First-principles data

When stannite-type Zn2CuGaSe4 is calculated with PET-OMAD-S (machine-learned potential), the ΔEf is -0.6 eV/atom. When the (100) surface of BaMn2Ge2 [I4/mmm] (8.1 Å film) is calculated with r²SCAN, the workfunction is 3.3 eV. We ran SevenNet-0 (machine-learned potential) on La2Pd6B [P-3m1] and found that its ΔEf is -0.7 eV/atom. We ran r²SCAN+D3(BJ) on a neutral V_O center in ZnInNO [#26] (32-atom host supercell, chemical potentials taken from the elemental phases) and found that its energy of formation is 3.9 eV. When LaN2 [#139] is calculated with HSE, the ΔEf is -0.7 eV/atom. When Ba4Cu4TeSSe4 [#2] is calculated with r²SCAN, the ΔEf is -1.3 eV/atom. When Ge2SnTe4 [#2] is calculated with GGA-PBEsol, the density of states within about 0.4 eV of the Fermi energy is 0.399 states/eV per atom. We ran LDA on CuSbS3 [#12] and found that its ΔEf is -0.2 eV/atom. We ran GGA-PBEsol on the RuAl2 (100) surface [#70] (10.6 Å slab) and found that its surface energy γ is 2.6 J m-2. We ran r²SCAN+rVV10 on the NbNi3 (0001) surface [#166] (6.4 Å slab) and found that its density of states within about 0.2 eV of the Fermi energy is 0.638 states/eV per atom. We ran HISS on Ca2FeO3Br [#129] (remark: not the ground state) and found that its highest spin magnetic moment among all atomic sites is 4.090 μ_B. We ran r²SCAN on a Si_Al center (site 2 of 3) in InAl3N2P2 [#156] (1/12 substitution) and found that its ΔE_sub is 2.5 eV. When the MnPd3Ga2 (110) surface [#123] (4.4 Å slab) is calculated with GGA-PBEsol, the workfunction is 4.7 eV. When a Ga_Cd center in MgCdZn4S6 [#146] (1/4 substitution) is calculated with LDA (remark: doubtful: the moment doesn't fit the electron count, so bands are partly filled on this k-mesh), the net spin magnetisation per cell is 0.706 μ_B and the highest spin magnetic moment among all atomic sites is 0.188 μ_B. We ran MACE-MPA-0 (machine-learned potential) on the (110) surface of Ca2AgIn [Fm-3m] (10.5 Å film) and found that its surface energy γ is 0.5 J m-2. We ran BEEF-vdW on HfTiN2 [#166] and found that its density of states within about 0.2 eV of the Fermi energy is 0.412 states/eV per atom and its average band velocity magnitude at EF is 6.157 10⁵ m/s. When the perovskite YRuO3 (100) surface (11.6 Å slab) is calculated with HSE (remark: doubtful: it includes the strain energy of another functional's geometry), the surface energy γ is 1.6 J m-2. We ran r²SCAN+SOC on the La2PtSe (11-20) surface [#166] (12.4 Å slab) (remark: doubtful: it includes the strain energy of another functional's geometry) and found that its surface energy γ is 1.0 J m-2. When the Sr2CdO3 (11-20) surface [#164] (10.6 Å slab) is calculated with MS-B86bl, the electron affinity (EA) is 1.6 eV. When the Au2Cu (010) surface [#62] (8.0 Å slab) is calculated with optPBE-vdW, the density of states within about 0.2 eV of the Fermi energy is 0.352 states/eV per atom. We ran rVV10 on a Sb_Se center (site 2 of 2) in NbSe2 [#8] (1/24 substitution) and found that its ΔE_sub is 1.6 eV. When the Mg3YZn3 (0001) surface [#176] (4.5 Å slab) is calculated with r²SCAN (remark: doubtful), the density of states within about 0.2 eV of the Fermi energy is 0.416 states/eV per atom. We ran PBEsol+DMFT on PdPt3Ge2 [#26] and found that its largest long-lived d-shell local moment in the paramagnetic state is 0.014 μ_B, its max. d-shell μ_inst is 0.719 μ_B and its mass enhancement m*/m is 1.005. We ran LDA on a Si_Ga center (next to 1 As and 3 Sb) in InGa3As3Sb [#156] (1/12 substitution) (remark: doubtful: it includes the strain energy of another functional's geometry) and found that its ΔE_sub is 1.0 eV. We ran r²SCAN+D3(BJ)-ATM on ScHfTaO6 [#102] (remark: doubtful) and found that its CBM effective mass is 1.56 m_e. When RuBiSb [#14] is calculated with GGA-PBEsol, the ΔEf is -0.1 eV/atom. When W substituting for Ta (site 2 of 2) in Ti3Ta2NbRu6 [P4mm] (1 in 4) is calculated with optB88-vdW, the density of states within about 0.4 eV of the Fermi energy is 0.868 states/eV per atom. We ran WC on the MnPbTeO6 (11-20) surface [#149] (10.2 Å slab) (remark: not the ground state) and found that its highest spin magnetic moment among all atomic sites is 2.604 μ_B. We ran optPBE-vdW on an Au_Ni center in Cu3Au-type Ni3In (1/24 substitution) (remark: doubtful: it includes the strain energy of another functional's geometry) and found that its ΔE_sub is 0.0 eV. When Mn2AlGaGe2 [Imma] is calculated with HSE (remark: doubtful), the ΔH_mix relative to MnGaGe (P4/nmm) and MnAlGe (P4/nmm) is 3.098 meV/atom. We ran GGA-PBEsol on FePt3Ni2 [#2] and found that its atomic volume is 13 Å^3/atom. We ran evGW@r²SCAN on Tl2MnBr2Cl4 [I4/mmm] and found that its computed band-gap energy is 2.9 eV.